We ran r²SCAN+rVV10 shifted to the HSE06 gap on Sr2ZnO2Br2 (I4/mmm) and found that its refractive index at 589 nm (across c) is 1.95 and its refractive index at 589 nm (along c) is 1.98. We ran r²SCAN+rVV10 shifted to the HSE06 gap on SrMg2BiSb (P3m1) and found that its refractive index at 589 nm (across c) is 3.87 and its refractive index at 589 nm (along c) is 3.93. When K2Ca2US6 (C2/m) is calculated with r²SCAN+rVV10 shifted to the HSE06 gap, the refractive index at 589 nm (nearly perpendicular to the ab plane) is 2.20, the refractive index at 589 nm (at 5° from a) is 2.34 and the refractive index at 589 nm (along b) is 2.37. When C14H21NO3 (P2_1) is calculated with r²SCAN+rVV10 shifted to the HSE06 gap, the refractive index at 589 nm (at 41° from a) is 1.56, the refractive index at 589 nm (along b) is 1.78 and the refractive index at 589 nm (at 27° from c) is 1.83. We ran r²SCAN shifted to the HSE06 gap on Y2ScCrS6 (P2_1/c) and found that its refractive index at 589 nm (at 27° from a) is 2.98, its refractive index at 589 nm (along b) is 3.15 and its refractive index at 589 nm (at 60° from c) is 3.21. We ran r²SCAN+rVV10 shifted to the HSE06 gap on CsSb (P2_12_12_1) and found that its refractive index at 589 nm (along a) is 3.35, its refractive index at 589 nm (along b) is 2.87 and its refractive index at 589 nm (along c) is 3.14. We ran r²SCAN+rVV10 shifted to the HSE06 gap on C13H10FNO (P2_1) and found that its refractive index at 589 nm (at 39° from c) is 1.72, its refractive index at 589 nm (at 31° from a) is 1.98 and its refractive index at 589 nm (along b) is 1.99. When FeP2O6 (C2/c) is calculated with r²SCAN+U shifted to the HSE06 gap, the refractive index at 589 nm (at 40° from a) is 1.64, the refractive index at 589 nm (along b) is 1.66 and the refractive index at 589 nm (at 11° from c) is 1.68.